Calculated properties

- aluminum nitride in F4̄3m: GGA-PBE ΔE relative to the WZ phase 21.34 meV per atom
- cubic gallium nitride: r²SCAN ΔE relative to the WZ phase 7.11 meV per atom
- cubic indium nitride: PET-OMat-S (machine-learned potential) ΔE relative to the WZ phase 5.49 meV per atom
- WC-type niobium nitride: optB88-vdW (remark: doubtful: it includes the strain energy of another functional's geometry) ΔE relative to the WZ phase -411.5 meV per atom
- NaCl-type cadmium sulfide: PBE+D3(BJ) ΔE relative to the WZ phase 49.82 meV per atom